- one Cd atom on a free-standing GaSe monolayer missing one Se atom from its upper face: RPBE on r2SCAN+rVV10 geometries (remark: the same calculation in r2SCAN+rVV10 missed its lab check; a lower state that displaces an atom of the sheet isn't counted) binding strength at the deepest site, measured from the isolated atom (positive if bound) -0.08 eV, ΔE at the most stable site, relative to an adatom on the defect-free sheet -0.07 eV
- cubic Ir (Fm-3m), Ti_Ir-H_i pair, 108-site supercell, 4.30 Å apart, sharing 1 host neighbour, H beside 6 Ir: RPBE on rescaled r2SCAN geometries (remark: not checked against measurements) binding energy (positive for attraction) 0.034 eV
- Ru (P63/mmc), Si-N pair (Si on Ru's site and interstitial N), 96-site supercell, 1.71 Å apart, sharing no host neighbours, N beside 4 Ru: r2SCAN (remark: not checked against measurements; the interaction reaches far, so further shells and periodic images may matter) binding energy (positive for attraction) 0.495 eV
- cubic Ag (Fm-3m), substitutional In-Mn pair (both on Ag sites), 108-site supercell: RPBE on rescaled r2SCAN geometries (remark: the same calculation in r2SCAN missed its lab check on indium's pairs in Cu and Ag) binding energy E_b in the most energetically favorable arrangement identified (positive values indicate attraction) 0.015 eV
- Cu (Fm-3m), Rh-N pair (Rh on Cu's site and interstitial N), 108-site supercell, 3.09 Å apart, sharing 3 host neighbours, N beside 6 Cu: r2SCAN (remark: not checked against measurements) binding energy (positive for attraction) -0.058 eV
- cubic NiAl (Pm-3m), pair formed by an off-center O_Ni substitutional defect and an interstitial H atom, CsCl type structure, 108-site supercell: r2SCAN (remark: not checked against measurements; the lone H has another site of nearly the same energy; may include binding to the vacancy beside O) binding energy E_b in the most energetically favorable arrangement identified (positive values indicate attraction) 0.407 eV
- orthorhombic NiSi (Pnma), nitrogen-oxygen complex with each atom occupying its own nickel vacancy in an off-centre position, MnP type structure, 96-site supercell, 2.45 Å apart, on lattice sites 2.65 Å apart, sharing 1 host neighbour, N beside 4 Si, O beside 3 Si: PBEsol on rescaled r2SCAN geometries (remark: not checked against measurements; may include binding to the vacancies beside the guests; the interaction reaches far, so further shells and periodic images may matter) binding energy (positive for attraction) 1.618 eV
- Mn adatom on freestanding pristine h-BN monolayer, biaxially stretched by 6%: r2SCAN+rVV10 (remark: this method missed its lab check) binding strength at the deepest site, measured from the isolated atom (positive if bound) 0.16 eV, transition-state energy relative to the isolated atom, for passage through the sheet 2.70 eV, energy at the most stable site relative to bulk Mn 3.29 eV, E_TS for penetration vs. bulk Mn 6.16 eV
- one Cd atom on free-standing monolayer 1H-WS2 with O in place of one S of the upper face: rev-vdW-DF2 on r2SCAN+rVV10 geometries (remark: the same calculation in r2SCAN+rVV10 missed its lab check) binding strength at the deepest site, measured from the isolated atom (positive if bound) 0.27 eV, transition-state energy relative to the isolated atom, for passage through the sheet 8.40 eV, ΔE at the most stable site, relative to an adatom on the defect-free sheet -0.11 eV, E_TS for penetration vs. adatom on the pristine sheet 8.56 eV
- one Nb atom on free-standing monolayer 1H-MoSe2 with two neighbouring empty Se columns: RPBE on r2SCAN+rVV10 geometries (remark: the same calculation in r2SCAN+rVV10 missed its lab check; at its deepest site the atom has taken the place of one Mo, which it pushed off) binding strength at the deepest site, measured from the isolated atom (positive if bound) 5.86 eV, ΔE at the most stable site, relative to an adatom on the defect-free sheet -4.16 eV
- one Sc atom on free-standing monolayer 1T-PtSe2 with one Pt vacancy: HSE06+rVV10 on r2SCAN+rVV10 geometries (remark: the same calculation in r2SCAN+rVV10 missed its lab check; may not be converged; the atom pulls one of the sheet's from its place; a much deeper state that heals the lattice may be missing) binding strength at the deepest site, measured from the isolated atom (positive if bound) 10.14 eV, ΔE at the most stable site, relative to an adatom on the defect-free sheet -5.87 eV
- one Zr adatom on defective free-standing monolayer 1T-PtSe2 (one Pt vacancy): RPBE on r2SCAN+rVV10 geometries (remark: the same calculation in r2SCAN+rVV10 missed its lab check; may not be converged; the atom pulls one of the sheet's from its place; a much deeper state that heals the lattice may be missing) binding strength at the deepest site, measured from the isolated atom (positive if bound) 11.00 eV, ΔE at the most stable site, relative to an adatom on the defect-free sheet -7.71 eV
- one Pb adatom on free-standing monolayer h-BN with a tetravacancy (one N and its three neighbours removed) whose 6 rim atoms each hold one H: RPBE on r2SCAN+rVV10 geometries (remark: the same calculation in r2SCAN+rVV10 missed its lab check) binding strength at the deepest site, measured from the isolated atom (positive if bound) 0.18 eV, transition-state energy relative to the isolated atom, for passage through the sheet 2.01 eV, ΔE at the most stable site, relative to an adatom on the defect-free sheet -0.16 eV, E_TS for penetration vs. adatom on the pristine sheet 2.02 eV
- Al (Fm-3m), B-N pair (interstitial B and interstitial N), 108-site supercell, 4.38 Å apart, sharing no host neighbours, B beside 6 Al, N beside 4 Al: RPBE on rescaled r2SCAN geometries (remark: not checked against measurements) binding energy (positive for attraction) -0.030 eV
- one C atom on suspended monolayer hexagonal BN with a tetravacancy of one B and its three bonded neighbours: r2SCAN+rVV10 (remark: barely checked against measurements) BE at the most stable site (vs. gas-phase atom, positive if bound) 6.05 eV, ΔE vs a pristine-sheet adatom (deepest site) -4.99 eV
- Mo (Im-3m), Mn-N pair (Mn on Mo's site and interstitial N), 108-site supercell, 2.16 Å apart, sharing 4 host neighbours, N beside 5 Mo: PBEsol on rescaled r2SCAN geometries (remark: not checked against measurements; the functionals find different magnetic states; the interaction reaches far, so further shells and periodic images may matter) binding energy (positive for attraction) 0.097 eV
- one fluorine atom on suspended monolayer 1H-WS2 with a single top-side sulfur vacancy: RPBE-D3(0) on r2SCAN+rVV10 geometries (remark: barely checked against measurements) BE at the most stable site (vs. gas-phase atom, positive if bound) 3.71 eV, deepest-site energy referenced to half the gas-phase F2 energy, negative if favorable -2.74 eV, ΔE vs a pristine-sheet adatom (deepest site) -2.31 eV
- one Re atom on free-standing monolayer 1H-MoS2 with O in place of both S atoms of one column: HSE06+rVV10 on r2SCAN+rVV10 geometries (remark: the same calculation in r2SCAN+rVV10 missed its lab check) binding strength at the deepest site, measured from the isolated atom (positive if bound) 3.32 eV, transition-state energy relative to the isolated atom, for passage through the sheet -0.21 eV, ΔE at the most stable site, relative to an adatom on the defect-free sheet -2.00 eV, E_TS for penetration vs. adatom on the pristine sheet 1.11 eV
- one Ga atom on a free-standing h-BN sheet, one layer thick, with a 21.8° grain boundary built from 5-7 dislocation cores with N-N bonds: HSE06+rVV10 on r2SCAN+rVV10 geometries (remark: the same calculation in r2SCAN+rVV10 missed its lab check) binding strength at the deepest site, measured from the isolated atom (positive if bound) 0.62 eV, transition-state energy relative to the isolated atom, for passage through the sheet 2.13 eV, ΔE at the most stable site, relative to an adatom on the defect-free sheet -0.31 eV, E_TS for penetration vs. adatom on the pristine sheet 2.43 eV
- one O atom on free-standing monolayer h-BN with a four-atom hole (one N and its three neighbours) whose 6 rim atoms are replaced by O: HSE06-D3(BJ) on r2SCAN+rVV10 geometries (remark: barely checked against measurements) BE at the most stable site (vs. gas-phase atom, positive if bound) 1.73 eV, deepest-site energy referenced to half the gas-phase O2 energy, negative if favorable 0.95 eV, ΔE vs a pristine-sheet adatom (deepest site) -0.34 eV
- Rh (Fm-3m), H-N pair (interstitial H and interstitial N), 108-site supercell: RPBE on rescaled r2SCAN geometries (remark: not checked against measurements) binding energy E_b in the most energetically favorable arrangement identified (positive values indicate attraction) -0.012 eV
- one In atom on free-standing monolayer 1H-MoS2 with O substituting both S atoms of one column: RPBE on r2SCAN+rVV10 geometries (remark: the same calculation in r2SCAN+rVV10 missed its lab check) binding strength at the deepest site, measured from the isolated atom (positive if bound) 0.96 eV, transition-state energy relative to the isolated atom, for passage through the sheet 6.12 eV, ΔE at the most stable site, relative to an adatom on the defect-free sheet -0.29 eV, E_TS for penetration vs. adatom on the pristine sheet 6.79 eV
- Y adatom on a free-standing 1H-MoTe2 monolayer with a V_Te2 column vacancy (top and bottom Te of the same column missing): r2SCAN+rVV10 (remark: this method missed its lab check; at its deepest site the atom has taken the place of one Mo, which it pushed off) binding strength at the deepest site, measured from the isolated atom (positive if bound) 5.28 eV, energy at the most stable site relative to bulk Y -0.95 eV, ΔE at the most stable site, relative to an adatom on the defect-free sheet -3.26 eV
- RuAl (Pm-3m), Mn-Mn pair (Mn on Al's site), CsCl type structure, 108-site supercell, 3.02 Å apart, on lattice sites 2.98 Å apart, sharing 4 host neighbours, parallel moments: PBEsol on rescaled r2SCAN geometries (remark: not checked against measurements; the lone Mn would take another site where the host is poor in Ru) binding energy (positive for attraction) -0.090 eV